Within r2SCAN+rVV10 on rescaled rev-vdW-DF2 geometries, Rh(100) with one Rh atom 1.8 Å below the surface replaced by Al (remark: the same calculation in rev-vdW-DF2 missed its lab check on pure metals) is found to have a substitutional energy of Al at the Rh site (μ_Al and μ_Rh from the pure solids) of -2.06 eV and an energy change on moving the impurity to this site from an equivalent site 3.7 Å below the surface of -0.33 eV.

Within rev-vdW-DF2, O in place of one Cu atom 1.2 Å below the Cu(110) surface (O relaxes off the site) (remark: this method missed its lab check on pure metals; metastable, as a structure with a displaced host atom lies lower) is found to have a ΔE for host + H₂O(g) → host with O replacing one Cu + H₂(g) + Cu(s) of 1.03 eV and an energy change on moving the impurity to this site from an equivalent site 3.7 Å below the surface of -1.49 eV.

P in place of one Si atom 5.4 Å below the Si-terminated C49-TiSi2(021) surface (axes a < c < b) was studied in r2SCAN+rVV10 on rescaled rev-vdW-DF2 geometries (remark: the same calculation in rev-vdW-DF2 missed its lab check on pure metals; the real surface would probably be partly covered by its own adatoms), where its ΔE for host + PH₃(g) → host with P in place of one Si + 3/2 H₂(g) + Si(s) equals -0.46 eV.

W(110) with one W atom 2.2 Å below the surface replaced by Ru was studied in r2SCAN+rVV10 on rescaled rev-vdW-DF2 geometries (remark: the same calculation in rev-vdW-DF2 missed its lab check on pure metals), where its substitutional energy of Ru at the W site (μ_Ru and μ_W from the pure solids) equals 0.87 eV and its energy change on moving the impurity to this site from an equivalent site 4.4 Å below the surface equals 0.02 eV.

P_Al in NiAl(100) (Al-terminated, top-plane site) was studied in r2SCAN+rVV10 on rescaled rev-vdW-DF2 geometries (remark: the same calculation in rev-vdW-DF2 missed its lab check on pure metals; the clean slab may be magnetic; metastable, as the impurity lies lower away from the site), where its ΔE for host + PH₃(g) → host with P in place of one Al + 3/2 H₂(g) + Al(s) equals -0.15 eV.

Al in place of one Ti atom 0.2 Å below the TiN(100) surface was studied in rev-vdW-DF2 (remark: this method missed its lab check on pure metals), where its substitutional energy of Al at the Ti site (μ_Al and μ_Ti from the pure solids) equals 1.66 eV and its energy change on moving the impurity to this site from an equivalent site 4.2 Å below the surface equals 0.01 eV.

Within rev-vdW-DF2, Ga_Si in NiSi₂(111) (Si-terminated, top-plane site) (remark: this method missed its lab check on pure metals) is found to have a ΔE for host + GaH₃(g) → host with Ga in place of one Si + 3/2 H₂(g) + Si(s) of -1.78 eV and an energy change on moving the impurity to this site from an equivalent site 4.6 Å below the surface of -0.07 eV.

Within BEEF-vdW on rescaled rev-vdW-DF2 geometries, Sb in place of one Al atom 4.9 Å below the Al/Sc-terminated Al3Sc(111) surface (remark: the same calculation in rev-vdW-DF2 missed its lab check on pure metals) is found to have a ΔE for host + SbH₃(g) → host with Sb in place of one Al + 3/2 H₂(g) + Al(s) of -0.73 eV.